DFT results

According to TM, Ir substituting for Co in TaCoAl5 (space group P4/mmm) (1 in 4) (remark: doubtful: it includes the strain energy of another functional's geometry) has a substitution energy of -0.5 eV.

At the SevenNet-l3i5+D3(BJ) (machine-learned potential) level, Br substituting for S in In2S2Te (space group I41md) (1 in 12) shows a substitution energy of -0.1 eV.

According to HSE06, the point defect Nb_Ti (next to 2 As, 3 Ga and 10 Ti) in Ga₃Ti₁₀As₃ (space group P6̄2m) (on 1 of 20 sublattice sites) has a substitution energy of 0.3 eV.

At the r2SCAN level, Ta substituting for Sn in Cu2ZnSnS4 (space group Pmn21) (1 in 4) shows a substitution energy of -0.7 eV.

At the PET-OMAD-S (machine-learned potential) level, the point defect Bi_Nb in AuNb₃ (space group Pm3̄n) (on 1 of 24 sublattice sites) shows a substitution energy of 0.9 eV.

At the r2SCAN level, the point defect Al_Zn (site 1 of 3) in Zn₃Cd₃S₅Se (space group P1) (on 1 of 6 sublattice sites) shows a substitution energy of 0.9 eV.

At the PBEsol level, Bi substituting for Al in B2 PdAl (space group Pm-3m) (1 in 16) shows a substitution energy of 2.6 eV.

At the PET-OMat-S (machine-learned potential) level, Mn substituting for Mg in MgCu2Zn4 (space group I4/mmm) (1 in 4) shows a substitution energy of 0.7 eV.

According to r2SCAN, the point defect Pt_Ag (13-fold site) in Cu₂Ag (space group C2/m) (on 1 of 12 sublattice sites) has a substitution energy of -0.5 eV.

According to PBEsol, the point defect Zn_Ga (site 3 of 5) in Ga₅InAs₄Sb₂ (space group Pmm2) (on 1 of 10 sublattice sites) has a substitution energy of 0.4 eV.

According to r2SCAN, the point defect Hg_Zn in ZnCd₂S₃ (space group P6₃mc) (on 1 of 6 sublattice sites) has a substitution energy of 1.3 eV.

At the vdW-DF-C09 level, the point defect Co_Cu in Cu₂YCa₂ (space group P4/mbm) (on 1 of 12 sublattice sites) (remark: doubtful: it includes the strain energy of another functional's geometry) shows a substitution energy of 0.6 eV.

According to PBEsol, the point defect In_Sn in SnMg₂GeN₄ (space group Pmn2₁) (on 1 of 4 sublattice sites) has a substitution energy of 1.7 eV.

According to PBEsol, the point defect Zr_Ta in Mo₃Nb₂Ta (space group Cmm2) (on 1 of 4 sublattice sites) has a substitution energy of 0.6 eV.

At the mBEEF level, the point defect In_Si in Hf₅Si₃ (space group P6₃/mcm) (on 1 of 12 sublattice sites) (remark: doubtful: it includes the strain energy of another functional's geometry) shows a substitution energy of 1.7 eV.

At the HSE06 level, the point defect Ge_Te in Bi₂O₂Te (space group I4/mmm) (on 1 of 5 sublattice sites) shows a substitution energy of 2.2 eV.